Q: What does r2SCAN+rVV10 give for the etch step (*Ge)(*Si)SiF2 + HF(g) → (*Si)SiF3 + *GeH (HF breaking the Si-Ge back bond; once the site has reacted with 1 F2) on Si₀.₅Ge₀.₅(100)-(2×1) with one F per dimer atom (starting site geometry: one Si bound to F (1.59 Å), F (1.59 Å), Si (2.34 Å) and Ge (2.38 Å), cell area: 1.22 nm²) (remark: this method missed its lab check on barriers; one random arrangement of the alloy)?
A: The E(TS) − E(adsorbed state) is 1.41 eV, the ETS − E_separated reactants is 0.88 eV and the activation barrier in the reverse direction is 1.99 eV.

Task: estimate the one-shot HSE06 on r2SCAN+rVV10 orbitals and geometries result for an isolated slab with 5 metal-atom layers built from bulk ferroelectric Pca21 HfO₂ in the (111) orientation (polar axis ∥ c, adsorbate-free) (remark: not checked against measurements).
Answer: bulk energy of the parent phase with respect to monoclinic P21/c bulk 71.9 meV per cation

Q: What does r2SCAN+rVV10 give for the reaction PH3(g) → PH2* + H* (dissociative adsorption) at the two atoms of one dimer (bare Si and bare Si) on adsorbate-free Si₀.₇₅Ge₀.₂₅(001)-(2×1) with its in-plane lattice constrained to that of Si (−1.0%) (2.36 nm² simulation cell) (remark: one random arrangement of the alloy)?
A: The TS distance between the P and Si atoms that become bonded is 2.28 Å, the TS distance between the H and Si atoms that become bonded is 2.04 Å, the d(P–H) at the TS (bond cleaved) is 1.58 Å and the lower bound on ν_imag at the transition state is 917 cm^-1.

Q: What does HSEsol give for substitutional Ga on the Sn site (Ga_Sn) in cassiterite (SnO₂) (most stable geometry for each charge state) (remark: the supercell may bias an open shell's anisotropy; not checked against measurements)?
A: The lowest principal value of the force dipole tensor at defect charge q = 0 (positive when it dilates the crystal) is -9.7 eV, the intermediate eigenvalue of the elastic dipole tensor in charge state 0 (positive for lattice expansion) is -6.9 eV and the highest principal component of the elastic dipole tensor, P_max (charge state 0, positive for expansion of the host) is 1.5 eV.

Task: estimate the scalar-relativistic r2SCAN result for an isolated neutral I–Ta atom pair (lowest state found, E(AB) − E(A) − E(B)) (remark: not checked against measurements).
Answer: pair potential V(r) at r = 0.9 Å 471.0 eV and pair potential V(r) at r = 1 Å 302.6 eV

Task: estimate the r2SCAN-D4//ωB97X-D3(BJ) result for the gas-phase dissociative electron attachment e⁻ + ZrEtCl → ZrCl + C2H5⁻ (remark: not checked against measurements; a ground state's spin is unsure).
Answer: thermochemical onset at 0 K 3.22 eV

Task: estimate the rev-vdW-DF2 result for the reaction Mo(NH3)(OH)* → Mo(H2O)(NH2)* on Mo/N-terminated β-Mo2N(001) (remark: this method puts whole depositions too far uphill).
Answer: reaction energy relative to isolated adsorbed species, without coadsorbate interactions 0.35 eV

Q: What does DFT (r2SCAN) give for an O atom (bonded to 2 In and 1 Zn; 3.99 Å from the defect) at an O vacancy holding one H (charge -1; as H on metal; the missing O was bonded to 2 In and 2 Zn; nearest metals Zn at 1.9 Å, Zn at 2.0 Å, In at 2.2 Å, In at 2.4 Å and Zn at 3.3 Å) in a-InZnO (In:Zn = 1:2) (remark: not checked against measurements; a learned potential made the glass; it may ionize in a larger cell; metals trap two of the electrons, and in HSE06 such forms are almost never as stable as charge +1; without the cell's charged background, about 0.2 eV higher per unit of positive charge; with the core hole its sign may differ)?
A: The initial-state contribution to the O 1s binding energy shift from the average over O atoms in the defect-free film is -0.06 eV and the initial-state ΔBE(O 1s) vs. the same atom without the defect is 0.13 eV.

Task: estimate the PBE0-D3(BJ)//ωB97X-D3(BJ) result for the gas-phase dissociative electron attachment e⁻ + As(NMe2)2 → As(NMe2)⁻ + NMe2 (remark: not checked against measurements).
Answer: thermochemical onset at 0 K 1.47 eV

Q: What does rev-vdW-DF2 give for cleavage of bromine from surface-bound SiBrCl₂, with SiCl₂ and Br both staying adsorbed, on NbSi₂(101̄2) terminated by silicon (remark: not checked against measurements)?
A: The reaction energy relative to isolated adsorbed species, without coadsorbate interactions is -0.40 eV.

Task: estimate the HSE06 on r2SCAN geometries result for an O atom (bonded to 1 In and 2 Ga; 3.57 Å from the defect) at interstitial H (charge -1; as a hydroxyl; nearest metals Zn at 2.4 Å, Ga at 2.5 Å, Ga at 2.5 Å, In at 2.7 Å and Zn at 3.2 Å) in InGaZnO₄ in the amorphous state (remark: such values missed their lab check; a learned potential made the glass; metals trap two of the electrons, and in HSE06 such forms are almost never as stable as charge +1; includes a lasting rearrangement of the glass).
Answer: ¹⁷O quadrupole coupling constant (C_Q) 4.26 MHz

Q: What does transition-state theory on ωB97M-V//r2SCAN+rVV10 give for the reaction N-H* + SiMe3(NMe2) → N-SiMe3* + HNMe2 (SiMe3(NMe2) = (dimethylamino)trimethylsilane) on (3 NH₂ + 1 NH₃) per 4 top Al atoms on AlN(0001) (in-plane cell area 1.00 nm², pressure of the gas 10 Pa) (remark: not checked against measurements; the polar slab has an unscreened field)?
A: The Arrhenius activation energy for product desorption into the gas phase at 250 °C is 0.38 eV and the log10 k_des (k_des in s⁻¹) for the gaseous product at 250 °C is 12.0.

Q: What does r2SCAN+rVV10 give for a rutile TiO₂ supercell (8 formula units) containing 1 oxygen vacancy and 2 Al substituting for Ti (lowest-energy configuration found, (101) film under -2% biaxial strain, space group P1, ideal rutile axes) (remark: this method missed its lab check; r2SCAN+rVV10 missed a lab check of how strain shifts anatase's soft mode; undoped rutile TiO2 comes out much too soft)?
A: The frequency of the a-polarised soft phonon is 157 cm^-1, the soft-mode frequency ωs in the b direction is 276 cm^-1, the frequency of the c-polarised soft phonon is 157 cm^-1, the soft-mode fraction of the ionic dielectric tensor component ε_ion,aa is 0.11, the ratio of the soft-mode dielectric strength to the ionic permittivity along b is 0.10 and the soft-mode fraction of the ionic dielectric constant along c is 0.51.

Q: What does harmonic transition-state theory on RPBE//rev-vdW-DF2 give for the reaction Ru(PhEt)(chd)* → Ru(chd)* + PhEt* on Ru(0001) precovered with 0.6 PhEt per nm² (1.59 nm² cell, PhEt: ethylbenzene, chd: 1,3-cyclohexadiene) (remark: any barrier to entering the layer is left out; DFT didn't follow the whole path; may be too fast, as any rise to the separated fragments isn't counted)?
A: The log10(sr) at 300 °C, with sr the reactive sticking coefficient without blocking by the layer is -23.0.

Task: estimate the ωB97M-V/C-PCM//B3LYP-D4 result for the aqueous cleavage of the Si-N bond of Si(OSi(OH)3)(OH)2-NHSiH3 (a cluster model of nitride with silica on it) by HF2⁻ (3 further explicit waters, etchant at 1 mol/L, associative path) (remark: this method missed its lab check).
Answer: reactant-complex free energy at 25 °C, referenced to the free reactants 10.3 kJ mol⁻¹, activation free energy from the separated reactants to the first transition state (Si–F bond formation) at 25 °C 34.8 kJ mol⁻¹, Gibbs free energy of the first intermediate (adduct) relative to the separated reactants at 25 °C 15.1 kJ mol⁻¹, G(TS2, 2 H transfers) − G(separated reactants) at 25 °C 47.4 kJ mol⁻¹, second-intermediate free energy referenced to the free reactants (adduct, 25 °C) -13.5 kJ mol⁻¹ and free energy of the third transition state (Si-N bond breaking) with respect to the isolated reactants at 25 °C -5.2 kJ mol⁻¹

Task: estimate the RPBE on r2SCAN+rVV10 geometries result for one zinc atom on free-standing monolayer 1H-MoS₂ with oxygen in place of one sulfur of the upper face (remark: the same calculation in r2SCAN+rVV10 missed its lab check).
Answer: adsorption energy at the most stable site, relative to the isolated atom (positive = bound) -0.23 eV, energy at the penetration transition state, referenced to the free atom 6.05 eV, most favorable site energy, adatom on the perfect sheet as reference 0.07 eV and ETS for penetration vs. adatom on the pristine sheet 5.90 eV

Task: estimate the r2SCAN+rVV10 result for a Mo atom (bonded to 2 O and 2 Cl, and to 2 Al of the surface) of intact adsorbed MoO2Cl2 on bare Al(111) (coverage 0.91 per nm²) (remark: partly dissociated, with a bond stretched by over 18%; at best metastable, as a reacted form is lower).
Answer: height z (z = 0 at the top heavy atom of the adsorbate-free surface) 2.0 Å

Task: estimate the transition-state theory on rev-vdW-DF2//r2SCAN+rVV10 result for tetrakis(dimethylamido)hafnium adsorbed on a full inhibitor layer of 2,2,6,6-tetramethyl-3,5-heptanedione (enol) (bound by Hthd + OH* → C11H19O2* + H2O; 1.4 per nm²), less one molecule per cell, on OH-terminated amorphous SiO₂ (4.1 OH nm⁻²) (1.45 nm² periodic slab model) (remark: not checked against measurements; one patch of a glass that a learned potential made; the slab has a lower form; with estimated vibrations).
Answer: log10 of the molecular desorption rate constant in s⁻¹ at 150 °C 12.2

Q: What does hybrid DFT (HSE06) give for oxygen vacancy with incorporated fluorine near the interface between amorphous HfO₂ and the amorphous In₃GaZn₂O₈ beneath it (0.1 Å from interface 1 on the amorphous HfO₂ side) (remark: one site in one model; a lower structure may be missing; not checked against measurements)?
A: The F dissociation energy to interstitial F 5.7 Å into a-HfO₂, EF at the VBM of a-In₃GaZn₂O₈ is -0.99 eV, the Eb(F) referenced to F interstitial 5.7 Å inside a-HfO₂, bound > 0, EF = midgap of a-In₃GaZn₂O₈ is 0.21 eV and the binding energy versus interstitial F 5.7 Å into amorphous HfO₂, positive if bound, n-type limit with EF at the a-In₃GaZn₂O₈ CBM is 0.21 eV.

Task: estimate the transition-state theory on PBE0-D3(BJ) result for the gas-phase reaction RuHF2 → RuF + HF (remark: not checked against measurements; the saddle lies below the separated products; spin-orbit coupling is treated only roughly).
Answer: log10(k∞/s⁻¹) at 200 °C -5.0, log10(k∞/s⁻¹) at 300 °C -1.3 and log10(k∞/s⁻¹) at 400 °C 1.3

Task: estimate the rev-vdW-DF2 result for the dissociation of adsorbed SiHCl₂ into adsorbed SiHCl and Cl on the Co/Si-terminated CoSi(100) surface (remark: not checked against measurements).
Answer: reaction energy relative to isolated adsorbed species, without coadsorbate interactions 0.13 eV

Q: What does one-shot HSE06 on r2SCAN+rVV10 orbitals and geometries give for a free-standing (011) film of 8 cation layers cut from polar orthorhombic (Pca21) ZrO2 (polar axis c, at +1.5% biaxial strain, with 1 × (OH⁻ added on the positive face and H⁺ added on the negative face) per 39 Å² cell) (remark: this method missed its lab check; sensitive to the arrangement of H; the k-mesh can miss a band edge)?
A: The depth of the bulk valence band maximum below the vacuum level of the positive polar face is 8.07 eV and the bulk-referenced IP on the negative side of the polarization is 6.68 eV.

Task: estimate the DFT (r2SCAN) result for O migration by the interstitial mechanism in Mo3Si in Pm-3n (at the highest saddle for diffusion in three dimensions, O next to 4 Mo and 1 Si) (remark: rough, from a coarse k-mesh).
Answer: relaxation volume 11.0 Å³

Q: What does r2SCAN+rVV10 give for wurtzite GaN with 33.3% In on the cation sublattice ((0001) thin film under +1% biaxial strain, one quasirandom Ga₃₂In₁₆N₄₈ supercell)?
A: The unit-cell volume per cation site is 25.50 Å³, the unit-cell c/a ratio is 1.597, the mean u parameter is 0.3806 and the mean in-plane stress (tensile positive) is 3.6 GPa.

Q: What does DFT (r2SCAN) give for self-diffusion of Rh along the fcc Rh Σ5 (210)[001] symmetric tilt grain boundary (remark: this method missed its lab check)?
A: The activation energy for Rh vacancy migration along [001] is 0.93 eV, the activation energy for Rh vacancy migration along [12̄0] is 1.25 eV, the diffusion barrier of the Rh self-interstitial along [001] is 0.76 eV and the diffusion barrier of the Rh self-interstitial along [12̄0] is 1.12 eV.

Task: estimate the LAK on r2SCAN geometries result for a Zn atom (bonded to 5 O; 3.69 Å from the defect) at an O vacancy holding one H (charge +1; as H on metal; the missing O was bonded to 1 In and 2 Zn; nearest metals Zn at 1.8 Å, In at 2.0 Å, Zn at 2.8 Å, Zn at 2.9 Å and Zn at 3.0 Å) in amorphous In-Ga-Zn-O (In:Ga:Zn = 1:1:2) (remark: such values missed their lab check; a learned potential made the glass; the sign means little, as η is near 1).
Answer: ⁶⁷Zn quadrupolar coupling constant C_Q 32.0 MHz

Q: What does RPBE//rev-vdW-DF2 give for the reaction Ti(N(CH3)2)(Cp)* → Ti(N(CH3)2)* + (Cp)* on Si-terminated TiSi(210) (axes b < c < a) (remark: this method puts whole depositions too far uphill)?
A: The reaction energy relative to isolated adsorbed species, without coadsorbate interactions is 1.35 eV.

Q: What does DFT (r2SCAN) give for the O–O complex (Oᵢ–Oᵢ) in Hf1 O4 Zr1 in Pc (alloy with ordered site occupancies, energetically preferred defect structure taken separately for each charge) (remark: not checked against measurements)?
A: The lowest of the three principal elastic dipole components, charge +2, Fermi level pinned to the VBM (positive = lattice dilation) is 12.6 eV, the middle principal elastic dipole moment at charge +2, Fermi level at VBM (sign convention: positive expands the crystal) is 22.6 eV and the elastic dipole tensor, max. principal value (q = +2, EF at VBM, > 0 for expansion) is 34.7 eV.

Q: What does DD-RSH-CAM give for interstitial H in tetragonal BaTiO3 in P4mm (remark: the perfect host is probably unstable at 0 K; a lower state may be missing; this method missed its lab check on levels)?
A: The ZPL (h⁺ capture at q = 0) is 3.65 eV, the relaxation energy for hole capture in charge state 0 is 0.92 eV, the mean phonon energy ħω for hole capture at q = 0 is 86 meV, the lower limit on the Huang–Rhys factor for hole capture by a center of charge 0 is 10.7, the classical barrier ΔEb for non-radiative hole capture in the 0 charge state is 2.04 eV and the photoluminescence peak energy for radiative recombination of a valence-band hole with the defect in charge state 0 is 2.74 eV.

Task: estimate the DFT (r2SCAN) result for an O atom (bonded to 1 In and 2 Zn; to 2 In and 2 Zn without the defect; 2.72 Å from the defect) at interstitial H (charge -1; as a hydroxyl; nearest metals Zn at 2.4 Å, Zn at 2.4 Å, In at 2.5 Å, In at 2.6 Å and Zn at 3.4 Å) in a-InZnO (In:Zn = 1:3) (remark: not checked against measurements; a learned potential made the glass; it may ionize in a larger cell; metals trap two of the electrons, and in HSE06 such forms are almost never as stable as charge +1; without the cell's charged background, about 0.2 eV higher per unit of positive charge; with the core hole its sign may differ).
Answer: initial-state contribution to the O 1s binding energy shift from the average over O atoms in the defect-free film -0.28 eV and initial-state ΔBE(O 1s) vs. the same atom without the defect -0.27 eV

Q: What does r2SCAN+rVV10 give for Si₂H₆ adsorbed on Si(111)-(1×1)-H with monolayer H termination of the top Si atoms (associative (non-dissociative) adsorption at 0.87 nm⁻²)?
A: The deformation energy of the surface is 0.00 eV, the adsorbate preparation energy is 0.00 eV, the adsorbate-surface interaction energy E_int at the adsorbed geometry is -0.19 eV and the Ec^nl contribution to E_ads is -0.16 eV.

Q: What does PBE0-D3(BJ)//ωB97X-D3(BJ) give for Cl⁻ production by DEA to gas-phase SbCl₃(PH₃) with SbCl₂(PH₃) as the neutral fragment (remark: not checked against measurements)?
A: The thermochemical onset at 0 K is -0.14 eV.